DFT results

Calculations on Ti3AlN4 (space group Pm-3m, cubic) with LAK yield an average DOS within approximately ±0.2 eV of the Fermi level of 0.351 states/eV per atom.